First-principles data

HSE12s gives the Sc3Pd7 (100) surface (space group C2/m) (7.0-Å-thick slab) (remark: doubtful) an electronic DOS in a window of about ±0.2 eV centered on the Fermi energy of 0.412 states/eV per atom. HSE06 predicts that the Ag_Zr defect in ZrTiSe4 (space group P2/m) (site fraction 1/4) has an electronic DOS in a window of about ±0.4 eV centered on the Fermi energy of 0.200 states/eV per atom. r2SCAN+SOC gives the neutral V_Ir defect in NbIrCu4 (space group F-43m) (relative to the pure elements, supercell of 24 atoms) an E_form of 3.6 eV. PBEsol gives the Ge_Ga defect (next to 4 Sb) in In2Ga2PSb3 (space group Amm2) (site fraction 1/8) a substitution energy E_sub of 0.7 eV. SOGGA11 gives Gd2ZnO4 (space group C2/m) a largest on-site spin moment of 6.780 μB. r2SCAN+rVV10 predicts that the Ti_W defect in NbW2MoCo8 (space group P-4m2) (site fraction 1/4) has an electronic DOS in a window of about ±0.4 eV centered on the Fermi energy of 1.056 states/eV per atom, a spin polarization near EF of -20.75 %, a net μ_spin per cell of 29.72 μB and a largest on-site spin moment of 1.835 μB. PBEsol predicts that the HfTi2V2N5 (110) surface (space group I4/mmm) (6.3-Å-thick slab) has an electronic DOS in a window of about ±0.2 eV centered on the Fermi energy of 0.632 states/eV per atom. HSE06 gives the MgCuZn2Se4 (100) surface (space group I-42m) (11.2-Å-thick slab) a conduction band minimum below the vacuum level of 3.7 eV. HSE06 gives a neutral Al vacancy (4-fold site) in La2Zn5Al3 (space group P-4m2) (40-atom cell, from the pure elements) (remark: doubtful: it includes the strain energy of another functional's geometry) an E_form of 1.4 eV. r2SCAN gives NaAgV2O4F4 (space group P2/c) a cell length a of 10.25 Å, a lattice constant b of 5.841 Å and a lattice constant c of 4.944 Å. PBEsol predicts that the CrNiP (001) surface (space group Pnma) (10.0-Å-thick slab) (remark: not the ground state; doubtful) has an electronic DOS in a window of about ±0.2 eV centered on the Fermi energy of 0.838 states/eV per atom, a spin polarization near EF of 15.02 % and a largest on-site spin moment of 2.669 μB. PBEsol+SOC gives the neutral V_Ru defect in RuAgF6 (space group R-3) (32-atom simulation cell) a net μ_spin per cell of 7.94 μB, a largest on-site spin moment of 1.884 μB and a magnitude of the largest atomic orbital magnetic moment of 0.037 μB. r2SCAN gives the Au_Ir defect (next to 1 Cr and 11 Ir) in CrIr8 (space group I4/mmm) (site fraction 1/24) a substitution energy E_sub of 1.2 eV. r2SCAN+SOC gives the V3Ru4Zn (11-20) surface (space group R-3m) (10.5-Å-thick slab) an electronic DOS in a window of about ±0.2 eV centered on the Fermi energy of 0.649 states/eV per atom. r2SCAN gives Rb2ZrCl4Br2 (space group I4/m) (remark: doubtful) an electron effective mass m* of 2.10 m0. HSE06 gives the Fe_V defect (next to 8 Ni and 4 V) in V3Ni5 (space group Pbam) (site fraction 1/12) (remark: doubtful: the average over energy may be far from the value at the Fermi level itself, and can even change the other way) an electronic DOS in a window of about ±0.4 eV centered on the Fermi energy of 0.586 states/eV per atom.